{"compound": "C26H26S2", "space_group": "P-1", "method": "r2SCAN+D3(BJ)", "harmonic average of the effective mass of holes over crystal directions [m₀]": 2.028}
{"compound": "C6H9N5Pd", "space_group": "P-1", "system": "at 2 GPa", "method": "TASK", "remark": "doubtful", "harmonic average of the effective mass of holes over crystal directions [m₀]": 2.928}
{"compound": "sodium lithium actinium phosphide (NaLi2AcP2)", "space_group": "P-3m1", "method": "r2SCAN", "harmonic average of the effective mass of holes over crystal directions [m₀]": 0.456, "median optical excitation energy [eV]": 4.348}
{"compound": "ordered K0.5Rb2.5CuBr2", "space_group": "C2/m", "method": "HSE06", "remark": "doubtful", "harmonic average of the effective mass of holes over crystal directions [m₀]": 1.650}
{"compound": "ordered Zr0.75Ti0.25S2", "space_group": "P-43m", "method": "HSE06", "remark": "doubtful", "harmonic average of the effective mass of holes over crystal directions [m₀]": 0.817}
{"compound": "ilmenite-type ZnSiO3", "space_group": "R-3", "system": "+2% biaxial strain in the (10-10) plane, other dimensions held", "method": "PBEsol", "remark": "doubtful", "harmonic average of the effective mass of holes over crystal directions [m₀]": 2.014}
{"compound": "calcium tin sulfide (CaSnS2)", "space_group": "Imma", "method": "mBEEF", "remark": "doubtful: the gap is so narrow that the bands may be inverted", "harmonic average of the effective mass of holes over crystal directions [m₀]": 0.035}
{"compound": "La2Te3", "space_group": "Fddd", "method": "PBEsol", "harmonic average of the effective mass of holes over crystal directions [m₀]": 0.559}
{"compound": "P2O5", "space_group": "P63/mmc", "method": "r2SCAN+D3(BJ)", "remark": "doubtful", "harmonic average of the effective mass of holes over crystal directions [m₀]": 1.959}
{"compound": "BeCd3Se2Te2", "space_group": "Pmm2", "method": "SG4", "harmonic average of the effective mass of holes over crystal directions [m₀]": 0.179, "shear modulus (VRH average) [GPa]": 17.11, "Hill-averaged Young's modulus [GPa]": 46.11, "median optical excitation energy [eV]": 4.524, "VRH Poisson's ratio": 0.348}
{"compound": "hafnium oxide (HfO3)", "space_group": "Cmcm", "method": "TPSS", "remark": "doubtful", "harmonic average of the effective mass of holes over crystal directions [m₀]": 3.308}
{"compound": "cubic perovskite NaTaO3", "method": "PBEsol", "remark": "doubtful", "harmonic average of the effective mass of holes over crystal directions [m₀]": 1.608}
{"compound": "InPS2Se2", "space_group": "P1", "method": "PBEsol", "remark": "doubtful", "harmonic average of the effective mass of holes over crystal directions [m₀]": 0.726}
{"compound": "ordered Cs3Ta0.5Nb0.5Te4", "space_group": "P-43m", "method": "HLE17", "harmonic average of the effective mass of holes over crystal directions [m₀]": 1.613}
{"compound": "Cs2SI2Br4", "space_group": "I4/mmm", "method": "TASK", "remark": "doubtful", "harmonic average of the effective mass of holes over crystal directions [m₀]": 1.211}
{"compound": "C4H10Cl2N10Zn", "space_group": "C2/c", "system": "+3.6% biaxial strain in the (001) plane", "method": "HSE06+D3", "remark": "doubtful", "harmonic average of the effective mass of holes over crystal directions [m₀]": 7.590}